DFT-r2SCAN gives ruthenium hopping between interstitial positions in polar orthorhombic hafnium dioxide (+2 charge state) (remark: this method missed its lab check) an energy barrier to migration along [0 0 1] of 3.60 eV.
DFT-r2SCAN predicts that oxygen vacancy hopping in corundum aluminium oxide (+2 charge state) (remark: not checked against measurements) has a migration energy for a next-nearest-neighbour jump of 2.62 Å of 1.88 eV.